the (1 0 1) HfZrC surface [Imma, No. 74] was studied in DFT-PBEsol, where its surface energy equals 2.41 J/m². Within DFT-r2SCAN, the (1 0 5) Mn$_{5}$ZnGa$_{4}$ surface [P4/mmm, No. 123] is found to have a surface energy of 1.17 J/m². Within DFT-r2SCAN, the (0 1 1) Hf$_{3}$Zn$_{5}$ surface [Cmcm, No. 63] is found to have a surface energy of 1.84 J/m². Within DFT-r2SCAN, the (1 1 4) tetragonal NaAlH$_{4}$ surface is found to have a surface energy of 0.25 J/m². the (1 0 0) cubic spinel CdIn$_{2}$O$_{4}$ surface was studied in r2SCAN+rVV10 (remark: may be polar), where its surface energy equals 1.66 J/m². The (0001) surface of MgZr2H6 [P-3m1] was studied in DFT-r2SCAN, where its surface energy equals 0.86 J/m². Within r2SCAN+rVV10, the (3 1 $\bar{1}$) CF$_{4}$ surface [C2/c, No. 15] is found to have a surface energy of 0.10 J/m². the (1 1 0) LaAgNb$_{2}$O$_{7}$ surface [P4/mmm, No. 123] was studied in DFT-r2SCAN, where its surface energy equals 0.96 J/m². The (001) surface of CuAuSn [I4/mmm] was studied in DFT-r2SCAN, where its surface energy equals 0.76 J/m². the (1 0 7) Hf$_{2}$Zn surface [I4/mmm, No. 139] was studied in DFT-r2SCAN, where its surface energy equals 1.96 J/m². Within DFT-r2SCAN, the (01$\bar{1}$2) Mn$_{5}$Co$_{6}$Ga surface [P$\bar{3}$m1, No. 164] is found to have a surface energy of 2.48 J/m². the (1 1 0) YF$_{3}$ surface [Pm$\bar{3}$m, No. 221] was studied in r2SCAN+rVV10, where its surface energy equals 0.86 J/m². Within DFT-r2SCAN, the (21$\bar{3}$0) K$_{2}$In$_{7}$ surface [P$\bar{3}$m1, No. 164] is found to have a surface energy of 0.38 J/m². the (1 0 0) pseudobrookite Sc$_{2}$TiO$_{5}$ surface was studied in DFT-r2SCAN, where its surface energy equals 0.96 J/m². Within r2SCAN+U, the (1 0 1) cryolite-type Na$_{3}$CrF$_{6}$ surface (remark: perhaps lowered by a distortion) is found to have a surface energy of 0.52 J/m². Within DFT-r2SCAN, the (0 1 1) Fe$_{2}$NiB surface [Pnma, No. 62] is found to have a surface energy of 2.43 J/m².